Simulation summary

crystal  symmetry  theory  result
VRuAu  P4/nmm  DFT-r2SCAN  principal component of the electric field gradient at the gold site -0.25 ×10²¹ V/m²; EFG asymmetry parameter η at the Au site 0.00; Au quadrupolar coupling magnitude 3.27 MHz; highest Au NQR frequency 1.64 MHz
HgSe2·2NH3  P-1  r²SCAN+rVV10  principal component of the electric field gradient at the mercury site -53.9 ×10²¹ V/m²; EFG asymmetry parameter η at the Hg site 0.15; Hg quadrupolar coupling magnitude 504 MHz; highest Hg NQR frequency 253 MHz
Sr3PtGa3  C2/m  DFT-r2SCAN  principal component of the electric field gradient at the platinum site 14.4 ×10²¹ V/m²; EFG asymmetry parameter η at the Pt site 0.65
Nb2VPt  P4_2/mmc  DFT-r2SCAN  principal component of the electric field gradient at the platinum site -5.56 ×10²¹ V/m²; EFG asymmetry parameter η at the Pt site 0.06
Ca2IrPd3As4  P-4m2  DFT-r2SCAN  principal component of the electric field gradient at the iridium site -10.9 ×10²¹ V/m²; EFG asymmetry parameter η at the Ir site 0.00
BaPt3Au2  P6/mmm  DFT-r2SCAN  principal component of the electric field gradient at the gold site -32.2 ×10²¹ V/m²; EFG asymmetry parameter η at the Au site 0.00; Au quadrupolar coupling magnitude 425 MHz; highest Au NQR frequency 213 MHz
Pd5IrTe12  C2/m  r²SCAN+rVV10  principal component of the electric field gradient at the iridium site 10.9 ×10²¹ V/m²; EFG asymmetry parameter η at the Ir site 0.03; Ir quadrupolar coupling magnitude 214 MHz; highest Ir NQR frequency 107 MHz
Ba2AuP3  P2_1/c  r²SCAN+rVV10  principal component of the electric field gradient at the gold site 41.9 ×10²¹ V/m²; EFG asymmetry parameter η at the Au site 0.30; Au quadrupolar coupling magnitude 554 MHz; highest Au NQR frequency 281 MHz
LaPdPt2Ga2  P-3m1  DFT-r2SCAN  principal component of the electric field gradient at the platinum site 15.4 ×10²¹ V/m²; EFG asymmetry parameter η at the Pt site 0.00
NbCrPt2  P4/mmm  DFT-r2SCAN  principal component of the electric field gradient at the niobium site 0.74 ×10²¹ V/m²; Nb quadrupolar coupling magnitude 5.75 MHz; highest Nb NQR frequency 0.959 MHz
SrZn  P6_3/mmc  r²SCAN+rVV10  principal component of the electric field gradient at the strontium site 0.40 ×10²¹ V/m²; EFG asymmetry parameter η at the Sr site 0.00; Sr quadrupolar coupling magnitude 2.93 MHz; highest Sr NQR frequency 0.489 MHz
TiAuZn  P6_3/mmc  DFT-r2SCAN  principal component of the electric field gradient at the gold site 28.1 ×10²¹ V/m²; EFG asymmetry parameter η at the Au site 0.04
Pd2AgAu  I4/mmm  DFT-r2SCAN  principal component of the electric field gradient at the silver site 0.20 ×10²¹ V/m²
ZnIrNbO6  P4_2nm  DFT-r2SCAN  principal component of the electric field gradient at the iridium site 21.2 ×10²¹ V/m²; EFG asymmetry parameter η at the Ir site 0.14
PrCo4B4  P4_2/n  DFT-r2SCAN  principal component of the electric field gradient at the cobalt site 1.77 ×10²¹ V/m²; EFG asymmetry parameter η at the Co site 0.63; Co quadrupolar coupling magnitude 18.0 MHz; highest Co NQR frequency 3.70 MHz; principal component of the electric field gradient at the boron site 1.15 ×10²¹ V/m²; EFG asymmetry parameter η at the B site 0.22
HfIrCu  Cmcm  DFT-r2SCAN  principal component of the electric field gradient at the hafnium site 14.3 ×10²¹ V/m²; EFG asymmetry parameter η at the Hf site 0.27; Hf quadrupolar coupling magnitude 1164 MHz; highest Hf NQR frequency 248 MHz; principal component of the electric field gradient at the iridium site -9.33 ×10²¹ V/m²; EFG asymmetry parameter η at the Ir site 0.00